DFT-r2SCAN gives In3Ga (space group Cmmm) a density of states within about 0.2 eV of the Fermi level of 0.382 states/eV per atom.
DFT-PBEsol gives HfTiN2 (space group P4/mmm) (at 2 GPa) a density of states within about 0.2 eV of the Fermi level of 0.389 states/eV per atom and a mean Fermi velocity of 7.692 10⁵ m/s.
DFT-PBEsol gives BaAs₂ (barium arsenide) (space group P6/mmm) (lattice fixed to that of BaSi₂) a density of states within about 0.2 eV of the Fermi level of 0.317 states/eV per atom.
DFT (LDA) predicts that WGe2 (space group I4/mmm) has a density of states within about 0.2 eV of the Fermi level of 0.315 states/eV per atom and a mean Fermi velocity of 4.612 10⁵ m/s.
DFT-PBE predicts that ScNbGe₂ (scandium niobium germanide) (space group Pmn2₁) (biaxially strained by +1.5% in the (100) plane) has a density of states within about 0.2 eV of the Fermi level of 0.293 states/eV per atom, an energy relative to the unstrained cell of 4.694 meV/atom and a mean in-plane stress, positive in tension of 2.855 GPa.
AM05 gives Zr₆FeTe₂ (zirconium iron telluride) (space group P-62m) a density of states within about 0.2 eV of the Fermi level of 0.820 states/eV per atom.
DFT-PBEsol predicts that a sheet of SnSeTe (+2.4% biaxial strain in its plane) has a density of states within about 0.2 eV of the Fermi level of 0.328 states/eV per atom and a mean in-plane stress, positive in tension of 1.437 N/m.
DFT-PBEsol gives 211 MAX phase V₂AlC (biaxially strained by -2% in the (0001) plane) a density of states within about 0.2 eV of the Fermi level of 0.532 states/eV per atom, an energy relative to the unstrained cell of 12.32 meV/atom and a mean in-plane stress, positive in tension of -7.987 GPa.
RPBE predicts that the Ta-Ru-Ag compound TaRu₂Ag (space group Fm-3m) has a density of states within about 0.2 eV of the Fermi level of 1.381 states/eV per atom and a mean Fermi velocity of 2.782 10⁵ m/s.
rev-vdW-DF2 predicts that Zr₂WVN₄ (zirconium tungsten vanadium nitride) (space group Cm) has a density of states within about 0.2 eV of the Fermi level of 0.419 states/eV per atom.
vdW-DF-cx gives ZrNbCN (space group P4/mmm) (-0.5% axial strain in the [001] direction) a density of states within about 0.2 eV of the Fermi level of 0.361 states/eV per atom, a mean Fermi velocity of 7.807 10⁵ m/s, an energy relative to the unstrained cell of 0.607 meV/atom and a uniaxial stress, positive in tension of -3.246 GPa.
DFT-PBE gives NbMoN2 (space group P-6m2) (at 2.5 GPa) a density of states within about 0.2 eV of the Fermi level of 0.455 states/eV per atom and a mean Fermi velocity of 4.807 10⁵ m/s.
DFT-PBE gives the Co-Cu compound CoCu (space group P-6m2) a density of states within about 0.2 eV of the Fermi level of 0.976 states/eV per atom, a mean Fermi velocity of 3.292 10⁵ m/s, a spin polarisation near the Fermi level of -66.21 % and a largest spin moment on one atom of 1.692 μB.
DFT-PBEsol gives TaInSe₂ (tantalum indium selenide) (space group P-6m2) (applied [0001]–[1-100] shear of +4.5%) a density of states within about 0.2 eV of the Fermi level of 0.369 states/eV per atom, a mean Fermi velocity of 4.867 10⁵ m/s, an energy relative to the unstrained cell of 1.133 meV/atom and a shear stress of 0.319 GPa.
DFT-r2SCAN predicts that NbSeTe (space group P6₃mc) has a density of states within about 0.2 eV of the Fermi level of 0.978 states/eV per atom.
DFT-r2SCAN gives the Co-Pt-Ni-Al compound CoPt₂NiAl₄ (space group Amm2) (+4.5% (001) biaxial strain, out-of-plane dimension fixed) a density of states within about 0.2 eV of the Fermi level of 0.509 states/eV per atom, an energy relative to the unstrained cell of 64.71 meV/atom and a mean in-plane stress, positive in tension of 15.53 GPa.